First-principles data

[RPBE//rev-vdW-DF2] reaction Ta(Cp)* + H* → Ta* + CpH* on N-terminated ε-TaN(10-11) (remark: only an estimate, as no saddle converged): reaction barrier referenced to the separately adsorbed reactants = 4.09 eV
[binary-encounter-Bethe (BEB) theory on G0W0 levels//ωB97X-D3(BJ)] gaseous GeH2(PMe3), name: dihydrido(trimethylphosphine)germanium (remark: not checked against measurements): electron-impact total ionization cross section (TICS) at 50 eV = 18.5 Å², electron-impact total ionization cross section (TICS) at 70 eV = 18.7 Å², electron-impact total ionization cross section (TICS) at 100 eV = 17.5 Å², electron-impact total ionization cross section (TICS) at 200 eV = 13.1 Å², electron-impact total ionization cross section (TICS) at 500 eV = 7.35 Å², electron-impact total ionization cross section (TICS) at 1000 eV = 4.37 Å²
[LAK on r2SCAN geometries] amorphous InGaZnO_x (In/Ga/Zn molar ratio 4/1/1), Zn atom (bonded to 5 O; to 4 O without the defect; 3.35 Å from the defect) at interstitial H (charge -1; as a hydroxyl; nearest metals Zn at 2.4 Å, In at 2.7 Å, In at 3.1 Å, Ga at 3.1 Å and Ga at 3.2 Å) (remark: such values missed their lab check; a learned potential made the glass; it may ionize in a larger cell; metals trap two of the electrons, and in HSE06 such forms are almost never as stable as charge +1; includes a lasting rearrangement of the glass): ⁶⁷Zn quadrupolar coupling constant C_Q = 16.3 MHz
[PBEsol] 2H-tungsten disulfide [P6₃/mmc, No. 194], W vacancy adjacent to interstitial H (V_W–Hᵢ), 2H polytype, at the measured lattice, charge -2, Cs symmetry, local vibrational mode: the 3rd highest of 3, a bend or wag of H across its bond to S: harmonic frequency = 640 cm-1